Zn₂MnHf in P2₁/m, compare: mixture; DFT (LDA); V0 (LDA) 13.96 A^3/atom; E_f (LDA) -0.216 eV atom⁻¹; maximum local magnetic moment (LDA) 0.00 μB
BiCuCa in P6₃/mmc, compare: mixture; DFT (LDA); V0 (LDA) 22.95 A^3/atom; E_f (LDA) -0.523 eV atom⁻¹